{"compound": "monoclinic Ge2 O7 Sc2", "space_group": "P21/c, #14", "method": "r2SCAN+rVV10", "density [g/cm³]": 4.29, "energy above competing phases [meV/atom]": 104, "cohesive energy [eV/atom]": 6.06}
{"compound": "rhombohedral Cu1 In2 Li2", "space_group": "R-3m, #166", "method": "r2SCAN meta-GGA", "density [g/cm³]": 6.01, "energy above competing phases [meV/atom]": 52, "cohesive energy [eV/atom]": 2.61, "states at Fermi level [per eV per atom]": 0.20}
{"compound": "inverse perovskite Ba3SiO", "method": "r2SCAN meta-GGA", "density [g/cm³]": 4.90, "energy above competing phases [meV/atom]": -28, "cohesive energy [eV/atom]": 4.13}
{"compound": "monoclinic Co2 Fe8 Si1", "space_group": "C2/m, #12", "method": "r2SCAN meta-GGA", "density [g/cm³]": 7.80, "energy above competing phases [meV/atom]": 53, "cohesive energy [eV/atom]": 4.80, "states at Fermi level [per eV per atom]": 0.46}
{"compound": "tetragonal As1 Pt5 Y1", "space_group": "P4/mmm, #123", "method": "r2SCAN meta-GGA", "density [g/cm³]": 15.89, "energy above competing phases [meV/atom]": -21, "cohesive energy [eV/atom]": 5.83, "states at Fermi level [per eV per atom]": 0.25}
{"compound": "hexagonal CdS", "expt.": "density 4.82 g/cm³ (greenockite, hexagonal), cohesive energy 2.84 eV per atom (heats of formation)", "method": "r2SCAN+rVV10", "density [g/cm³]": 4.79, "cohesive energy [eV/atom]": 2.99}
{"compound": "orthorhombic Mg1 Ni1 Tb1", "space_group": "Cmcm, #63", "method": "r2SCAN meta-GGA", "density [g/cm³]": 6.35, "energy above competing phases [meV/atom]": -11, "states at Fermi level [per eV per atom]": 0.64}
{"compound": "orthorhombic Ni1 Pd3 Sb2", "space_group": "Cmc21, #36", "method": "r2SCAN meta-GGA", "density [g/cm³]": 10.22, "energy above competing phases [meV/atom]": 30, "cohesive energy [eV/atom]": 4.03, "states at Fermi level [per eV per atom]": 0.26}
{"compound": "tetragonal Cu3 In1 Te4", "space_group": "P-4m2, #115", "method": "r2SCAN+rVV10", "density [g/cm³]": 6.26, "energy above competing phases [meV/atom]": 36, "cohesive energy [eV/atom]": 3.30, "states at Fermi level [per eV per atom]": 0.44}
{"compound": "Hf5Si3", "space_group": "P63/mcm", "expt.": "density 10.83 g/cm³ (Mn5Si3 type)", "method": "DFT (PBEsol)", "density [g/cm³]": 11.26, "energy above competing phases [meV/atom]": 34, "states at Fermi level [per eV per atom]": 0.38}
{"compound": "Ti3InO", "space_group": "Cmcm", "method": "r2SCAN meta-GGA", "density [g/cm³]": 6.13, "energy above competing phases [meV/atom]": 26, "cohesive energy [eV/atom]": 5.13, "states at Fermi level [per eV per atom]": 0.53}
{"compound": "Zr3Al2", "space_group": "P4/mbm", "expt.": "Zr3Al2 (P42/mnm): density 5.34 g/cm³ (X-ray density)", "method": "r2SCAN meta-GGA", "density [g/cm³]": 5.30, "cohesive energy [eV/atom]": 5.29, "states at Fermi level [per eV per atom]": 0.971}